First-principles data

| Crystal | Space group | Functional | G_VRH [GPa] | Polycrystalline Young's modulus (Hill) [GPa] | Isotropic Poisson ratio (VRH) | Isotropic aggregate VP [km s⁻¹] | Polycrystalline transverse sound velocity [km s⁻¹] | Elastic Debye temperature θD [K] |
|---|---|---|---|---|---|---|---|---|
| Pt2Ni3CuAl6 | Amm2 | PET-OMat-S (machine-learned potential) | 44.46 | 121.8 | 0.370 | 5.078 | 2.309 | 328.4 |